Computed values

According to DFT (r2SCAN), SrBi2O6 (space group P-31m) has a median optical excitation energy of 7.604 eV. At the SCAN level, RbMgBO3 (space group P213) shows a median optical excitation energy of 13.34 eV. At the DFT (PBEsol) level, In2GaN3 (space group P31m) shows a median optical excitation energy of 4.620 eV. According to r2SCAN+rVV10, cotunnite-type ZrO2 (space group Pnma) has a median optical excitation energy of 8.366 eV. At the hybrid DFT (HSE06) level, BeCu2SnS4 (space group C2) shows a median optical excitation energy of 6.130 eV. At the DFT (r2SCAN) level, Cd2TaNbO7 (space group Cm) shows a median optical excitation energy of 8.150 eV and an enthalpy of mixing ΔH_mix from the C2/m end members Cd2Nb2O7 and Cd2Ta2O7 of -0.159 meV/atom. At the HLE17 level, tetragonal WO3 (space group P4/nmm) shows a median optical excitation energy of 4.234 eV. At the DFT (r2SCAN) level, Cu3AgTiTe4 (space group I222) shows a median optical excitation energy of 2.670 eV and an enthalpy of mixing ΔH_mix from the I-42m end members Cu4TiTe4 and Ag4TiTe4 of 7.066 meV/atom. According to DFT (r2SCAN), 2H-SiC (space group P63mc) has a median optical excitation energy of 7.978 eV. According to hybrid DFT (HSE06), PtSbAs (space group P2_13) has a median optical excitation energy of 2.596 eV. According to hybrid DFT (HSE06), Ca4H3F5 (space group P-43m) has a median optical excitation energy of 12.09 eV and an enthalpy of mixing ΔH_mix from the Fm-3m end members CaF2 and CaH2 of 8.750 meV/atom. At the hybrid DFT (HSE06) level, KAlSe2 (space group C2/c) shows a median optical excitation energy of 7.485 eV. According to r2SCAN0, Ca2Ag3AuSi2S8 (space group P2) has a median optical excitation energy of 7.652 eV. According to TASK, NbO2I (space group Pnma) has a median optical excitation energy of 5.932 eV. According to M11, BaSrGeS4 (space group P2_1/m) has a median optical excitation energy of 12.18 eV. According to mBJ, Cs2CdTiO4 (space group I-4) has a median optical excitation energy of 9.180 eV. According to hybrid DFT (HSE06), Pb4Sn4Se2Te3S3 (space group Pm) has a median optical excitation energy of 2.053 eV. According to DFT (r2SCAN), Si4PN3 (space group C2/m) has a median optical excitation energy of 5.382 eV and an enthalpy of mixing ΔH_mix from the Pnnm end members SiN and SiP of 279.3 meV/atom. At the Hartree-Fock level, La2SSe2 (space group Cmcm) shows a median optical excitation energy of 11.63 eV. At the hybrid DFT (HSE06) level, ZnCd4SeS4 (space group P1) shows a median optical excitation energy of 6.938 eV and an enthalpy of mixing ΔH_mix from the I-4 end members ZnCd4Se5 and ZnCd4S5 of 2.505 meV/atom. At the DFT (PBEsol) level, Sc3GaN4 (space group P-43m) shows a median optical excitation energy of 5.532 eV and an enthalpy of mixing ΔH_mix from the F-43m end members ScN and GaN of 67.09 meV/atom. At the HSEsol level, AgCu2AsS4 (space group Pmn2_1) shows a median optical excitation energy of 4.958 eV. According to HSE06+BSE, Mg4TeSe3 (space group Pm-3m) has a median optical excitation energy of 5.033 eV. According to MN15-L, Sb4SiSe7S (space group R3m) has a median optical excitation energy of 3.707 eV.